First-principles data

Ta$_{4}$RhCo (P4/mcc, #124), Co-site Fe (FeCo), site fraction 1/4
functional: DFT (PBEsol)
substitution energy: 0.26 eV

AgCu$_{2}$PS$_{4}$ (Pmn2$_{1}$, #31), S-site Sb (SbS) (site 1 of 3), site fraction 1/16
functional: DFT (LDA)
remark: doubtful: it includes the strain energy of another functional's geometry
substitution energy: 2.14 eV